Within r2SCAN+rVV10, monoclinic Ca6 I3 N2 P1 [#12] is found to have a distance to the next valence band of 0.00 eV.